Calculated properties

## wurtzite-structure AlN containing 16.7 at.% magnesium and 16.7 at.% titanium relative to total cations, (0001) thin film under 0% biaxial strain, one quasirandom Al32Mg8Ti8N48 supercell, monodomain state
PBEsol results
remark: not checked against measurements
piezoelectric tensor component e33: 1.98 C m⁻²
piezoelectric tensor component e31: -0.63 C m⁻²
piezoelectric tensor component e15: -0.25 C m⁻²
e31,eff of a substrate-clamped thin film: -1.63 C m⁻²

## chlorine-terminated Si(001)-2×1 surface, reaction SiH4(g) + Cl* → H* + SiH3Cl(g) (exchange with a surface group; the two bonds swap partners) at a surface Ge atom next to Si, A = 2.36 nm² per surface cell
r2SCAN+rVV10 results
remark: other bonds change too
H-Ge bond length of the newly formed bond in the product: 1.53 Å

## bare amorphous Al2O3, surface Al atom (bonded to 4 O, and to C of the adsorbate; 0.9 Å below the adsorbate-free surface's top heavy atom) beside reacted AlMe3 (split into C2H6Al (on Al and O) and CH3 (on Al)), coverage 0.90 per nm²
HSE06 ΔSCF on r2SCAN+rVV10 geometries results
remark: its lab check passed, but had no case like this; one small patch, and a learned potential made the glass; its calibration, in a metal, may not carry over; other products may be lower
E_B(Al 2p3/2) (adsorbate-free surface E_vac = 0, calibrated to one experimental line): 79.56 eV

## (0001)-oriented β-Si3N4 with 6.0 NH2 and 6.0 NH surface species per nm², band of the Si-N stretch of NH2 bonded to Si (mixed with the motion of the slab's own bonds; one mode per cell) at the reacting site before the step N-H* + Si(nPr)Cl3 → N-Si(nPr)Cl2* + HCl, in-plane cell area of 1.5 nm²
r2SCAN+rVV10 results
mean length of the bonds involved in the stretch: 1.728 Å
Cartesian interatomic force constant along the bond: 20.2 eV/Å²
relative contribution of the named vibration to the band: 63 %

## wurtzite Al0.67Sc0.33N containing 16.7 at.% lanthanum relative to total cations, zero stress, one Al24Sc16La8N48 special quasirandom structure (SQS)
LDA results
remark: not checked against measurements
lattice parameter a: 3.392 Å
lattice parameter c: 5.082 Å

## amorphous In-Zn oxide (In:Zn = 1:3), O atom (bonded to 1 In and 3 Zn; 3.78 Å from the defect) at interstitial H (charge -1; as a hydroxyl; nearest metals Zn at 2.0 Å, Zn at 2.2 Å, Zn at 2.6 Å, In at 2.6 Å and Zn at 2.7 Å)
HSE06 on r2SCAN geometries results
remark: such values missed their lab check; a learned potential made the glass; it may ionize in a larger cell; metals trap two of the electrons, and in HSE06 such forms are almost never as stable as charge +1
electric quadrupole coupling constant C_Q of the O-17 nucleus: 2.63 MHz

## HfO2 (hafnia) [No. 29], Mo_i defect
HSE06 results
remark: a lower state may be missing; a further charge may be stable; this method missed its lab check
most positive stable charge state: 6 e
minimum stable charge state: 0.00 e

## TiN(100) (clean surface), bis(tert-butylimido)bis(dimethylamido)molybdenum adsorbed on a full inhibitor layer of bis(dimethylamino)dimethylsilane (bound by SiMe2(NMe2)2 → SiC4H12N* + C2H6N*; 1.1 per nm²), A = 1.78 nm² per cell
rev-vdW-DF2//r2SCAN+rVV10 results
remark: not checked against measurements
energy of molecular adsorption, with negative values meaning bound: -0.71 eV